HfPtS3Te (P3m1), uniaxial [0001] strain of +3% by HSE12s => calculated VBM–CBM gap 0.9 eV
CoSb2-type iridium pernitride, under biaxial strain of -2.25% in the (100) plane by DFT (r2SCAN) (remark: doubtful: two programs disagree under PBEsol) => strain energy per atom 29.48 meV per atom
FeCo3N (Pm-3m) by hybrid DFT (HSE06) => N(E) within ~0.2 eV of E_F 0.083 states/eV per atom, spin polarisation of the electronic states near the Fermi level -22.54 %, maximum site-projected spin moment 3.406 μB
W2FeB2 (P4/mbm) by TPSS => N(E) within ~0.2 eV of E_F 0.444 states/eV per atom, spin polarisation of the electronic states near the Fermi level -34.35 %, maximum site-projected spin moment 1.610 μB
RbIBr6 (R-3m) by DFT (r2SCAN) => mean atomic volume 39 A^3/atom
Re3Pb (P4mm) by DFT (r2SCAN) => mean atomic volume 18 A^3/atom
In8N3As4Sb (P3m1) by rSCAN => calculated VBM–CBM gap 0.0 eV
CrRu4 (I4/m) by SevenNet-l3i5 (machine-learned potential) => VRH shear modulus G 91.55 GPa, Young's modulus E in the Hill approximation 248.8 GPa, elastic stiffness coefficient c11 393.9 GPa, elastic stiffness coefficient c12 236.7 GPa, elastic stiffness coefficient c13 259.2 GPa, elastic stiffness coefficient c33 353.6 GPa
Pd4Te3SeBr8 (Cm) by rev-vdW-DF2 => formation energy per atom -0.5 eV/atom
Ag2AlInSTe3 (P1) by DFT (PBEsol) => formation energy per atom -0.3 eV/atom
Al5Sb3Se3 (Pmm2) by HLE17 => effective mass of electrons 0.24 m₀
FeCo2Ni (I-4m2) by DFT-LDA => orbital moment of the most magnetic element 0.054 μB
Mn2IrO4 (P2/m) by v2-sregTM => net spin moment 1.3 μB/atom
CaBeAsH (P3m1) by DFT (PBEsol) => θ_D^el 527.4 K
In2AlTeSe2 (Cm), -3% biaxial strain in the (001) plane, other dimensions held by PET-OMAD-S+D3(BJ) (machine-learned potential) => strain energy per atom 16.03 meV per atom, mean in-plane normal stress in the tension-positive convention -3.288 GPa
TiAu5As (P4/mmm) by DFT (r2SCAN) => net spin moment 0.1 μB/atom
VHg (Pm-3m) by AM05 (remark: not the ground state; doubtful) => mean atomic volume 17 A^3/atom
HfSc2Cu (P4/mmm) by DFT (PBEsol) => elastic stiffness coefficient c33 118.4 GPa, elastic stiffness coefficient c44 57.71 GPa, Voigt-Reuss-Hill Poisson ratio ν_VRH 0.284, longitudinal wave velocity of the polycrystalline aggregate 4.522 km/s, transverse wave speed c_T in a polycrystalline solid 2.484 km/s, θ_D^el 307.1 K
MnIrCoSn (F-43m) by DFT (PBEsol) (remark: without LO-TO splitting) => highest Γ-point phonon frequency 217 cm-1
Ba4NiSbO8 (Cmmm) by DFT (r2SCAN) => net spin moment 0.1 μB/atom
In7Te (Fm-3m), uniaxial [111] strain of -1.6% by DFT-LDA (remark: doubtful: the k-mesh, or the interpolation on it, may be too coarse) => N(E) within ~0.2 eV of E_F 0.380 states/eV per atom
Pb2HgTe3 (Immm) by hybrid DFT (HSE06) => calculated VBM–CBM gap 0.0 eV
hexagonal yttria (P-3m1) by DFT (PBEsol) => orientationally averaged effective hole mass (harmonic average) 0.869 m₀
SrCuBr4 (I4/mcm) by DFT (PBEsol) => net spin moment 0.1 μB/atom
SnGe3Se3Te (Pm) by r2SCAN+rVV10 => mean atomic volume 26 A^3/atom
chalcopyrite-type zinc tin antimonide, uniaxial [100] strain of -1.5% by hybrid DFT (HSE06) => calculated direct gap E_g,dir 0.449 eV, strain energy per atom 1.093 meV per atom, uniaxial normal stress (compression negative) -0.721 GPa [experiment: unstrained ZnSnSb2 (chalcopyrite, I-42d): band gap 0.4 eV (298 K)]
Co2Ni3Pt3Al4 (Pm) by PBEsol+DMFT => highest long-lived on-site d-electron moment in the paramagnetic (PM) phase 0.706 μB, largest instantaneous d-electron local moment 1.572 μB, QP mass enhancement 1.738
MgMo5S8 (F-43m) by MACE-MPA-0 (machine-learned potential) => bulk elastic modulus 132 GPa
silver bismuth telluride (AgBiTe2) (P4/mmm) by vdW-DF-cx => N(E) within ~0.4 eV of E_F 0.485 states/eV per atom, energy difference ΔE with respect to the R-3m phase 127.8 meV per atom
Zr6N6TeS2 (P-31m) by PET-MAD-S 1.6 (machine-learned potential) => formation energy per atom -1.9 eV/atom
Ti2Zr2O (P4/mmm), under biaxial strain of -0.8% in the (110) plane by DFT (r2SCAN) => N(E) within ~0.2 eV of E_F 1.022 states/eV per atom, strain energy per atom 1.893 meV per atom, mean in-plane normal stress in the tension-positive convention -2.066 GPa
NiAuAgIn2 (P3m1) by MS0 => N(E) within ~0.2 eV of E_F 0.474 states/eV per atom